Simulation summary

Fe3Pt3Sb2As [P-6] by GGA-PBE -> density of states within about 0.4 eV of the Fermi energy 1.014 states/eV per atom, spin polarization near E_F -55.98 %, maximum local spin moment 2.660 μB
W by LDA -> density of states within about 0.4 eV of the Fermi energy 0.490 states/eV per atom
NbWSe4 [P-6m2], antimony at the selenium position (SbSe) (next to 3 Nb), 1 of 16 replaced by rev-vdW-DF2 -> density of states within about 0.4 eV of the Fermi energy 0.399 states/eV per atom
W2MoGe2Si4 [Imm2], arsenic at the silicon position (AsSi) (next to 4 Ge, 1 Mo, 1 Si and 4 W), 1 of 12 replaced by r2SCAN+SOC -> density of states within about 0.4 eV of the Fermi energy 0.166 states/eV per atom
fluorite-type PtAl2 [Fm-3m] by LDA (remark: doubtful) -> density of states within about 0.4 eV of the Fermi energy 0.346 states/eV per atom
MoRuAl4 [Cmmm], Pb substituting for Al (next to 9 Al, 2 Mo and 3 Ru), 1 in 24 by GGA-PBE -> density of states within about 0.4 eV of the Fermi energy 0.794 states/eV per atom
Mo3ReS8 [Pmm2], neutral S vacancy (site 2 of 4), 24-atom cell by PBE+D3(BJ) -> density of states within about 0.4 eV of the Fermi energy 0.193 states/eV per atom
Hf2Zr3Al [R32] by GGA-PBEsol -> density of states within about 0.4 eV of the Fermi energy 0.923 states/eV per atom
Sc3BIn [R-3m] by r²SCAN (remark: doubtful) -> density of states within about 0.4 eV of the Fermi energy 0.706 states/eV per atom
Pd [Fm-3m] by LDA (remark: doubtful) -> density of states within about 0.4 eV of the Fermi energy 1.539 states/eV per atom
TaNb2CN2 [P3m1], bismuth at the niobium position (BiNb) (next to 6 N), doped with 12.5% bismuth by GGA-PBE -> density of states within about 0.4 eV of the Fermi energy 0.419 states/eV per atom
Pt, substitutional silver (AgPt), 1 of 27 replaced by GGA-PBE -> density of states within about 0.4 eV of the Fermi energy 1.430 states/eV per atom